* CoSi2 (cobalt silicide) (Fm-3m, No. 225), In randomly substituted for Si, concentration 18% on the silicon sublattice, 12.1 per 100 sites overall: PBEsol typical spacing from one indium atom to the closest other indium atom 2.86 angstrom, typical dNN(In→Co) 2.51 angstrom, typical dNN(In→Si) 2.74 angstrom, typical spacing from one cobalt atom to the closest other cobalt atom 3.59 angstrom, typical dNN(Co→Si) 2.25 angstrom, typical spacing from one silicon atom to the closest other silicon atom 2.56 angstrom
* rock salt AlN with Zn on 4.17% of the cation sites and Ge on 4.17% of the cation sites, stress-free, one quasi-random Al44Zn2Ge2N48 cell: r²SCAN+rVV10 (remark: this method missed its lab check) ΔE vs. wurtzite (B4) 367.0 meV per formula unit
* α-cristobalite SiO2(101) with 4.9 Q³ silanols/nm², Br atom (in BrHOSb; bonded to Sb) of the adsorbed product of the step O-SbBr2* + H2O → O-SbBr(OH)* + HBr (earlier: SbBr3 binds at O-H and loses Br as HBr), surface coverage 0.61 nm⁻²: PBEsol ΔSCF on r²SCAN+rVV10 geometries (remark: not checked against measurements; the product may have lower forms; less sure, as electrons probably drifted into a level that the hole pulls down) EB(Br 3d5/2) − EB(Br 3d5/2, Br bonded to Sb in SbBr3 gas) -0.14 eV
* amorphous InGaZnO4 quenched at 270 K/ps, In atom (bonded to 6 O; 3.12 Å from the defect) at an O vacancy with one H 2.7 Å away (charge -1; as H on metal; the missing O was bonded to 1 In, 1 Ga and 1 Zn; the metals nearest to the vacant site are In at 1.3 Å, Ga at 1.6 Å, Zn at 2.7 Å, In at 3.1 Å and Ga at 3.4 Å): r²SCAN (remark: not checked against measurements; a learned potential made the glass; metals trap two of the electrons, and in HSE06 such forms are almost never as stable as charge +1; without the cell's charged background, about 0.2 eV higher per unit of positive charge; with the core hole its sign may differ) initial-state ΔBE(In 1s) vs. the In mean in the defect-free film 0.34 eV, In 1s BE shift (initial state only, same atom, defective minus pristine) 0.32 eV